Ca5Ir3O12 [P-62m], Bi substituting for Ir, 1 in 6 by SOGGA => DOS within ~0.4 eV of EF 0.495 states/eV per atom
LaIrPdAs₂ [P4/nmm], lead on the arsenic site (PbAs) (5-fold site), 1 of 16 replaced by GAM (remark: doubtful: the differences between the cells may be largely numerical noise or rounding) => DOS within ~0.4 eV of EF 0.506 states/eV per atom